Calculated properties

formula & system & functional & remark & net Ni growth per cycle (200 °C) [atoms/nm²] & net Ni growth per cycle (300 °C) [atoms/nm²] & net Ni growth per cycle (400 °C) [atoms/nm²] \\
\hline
thermal ALD of Ni on Ni(111) using Ni(dmap)2 followed by O₂ and then H₂ & doses: 10 Pa for 2 s then 100 Pa for 10 s then 100 Pa for 10 s, with 5 s purges, dmap: 1-dimethylamino-2-propoxide & a mean-field microkinetic model on optB88-vdW//rev-vdW-DF2 (worse than guessing on published processes) & this model missed its lab check; the model has no sink for the precursor's carbon, so any that stays limits growth; unlimited, CVD-like growth from an endless supply of gas, with solid C favoured & 34 & 32 & 52 \\